We ran PET-MAD-S 1.6 (machine-learned potential) on the neutral Te vacancy (V<sub>Te</sub>) (site 2 of 5) in Hg<sub>6</sub>SeTe<sub>5</sub> [Pm] (24-atom supercell, referenced to the pure elements) and found that its defect formation enthalpy ΔH<sub>f</sub> is 1.53 eV.
When the (110) facet of TaTiMg [P4/nmm] (d<sub>slab</sub> = 4.6 Å) is calculated with HSE06 hybrid DFT, the DOS within ~0.2 eV of E<sub>F</sub> is 1.036 states/eV per atom.
We ran r²SCAN+D3(BJ) on the neutral Mg vacancy (V<sub>Mg</sub>) (14-fold site) in AlPd<sub>4</sub>Mg<sub>3</sub> [I4/mmm] (32-atom supercell, referenced to the pure elements) and found that its defect formation enthalpy ΔH<sub>f</sub> is 2.27 eV.
When Cu<sub>2</sub>Pt<sub>3</sub> [P4/m] is calculated with MEAM (force field), the frequency of the lowest Γ-point optical mode (negative values denote imaginary frequencies) is 84.15 1/cm.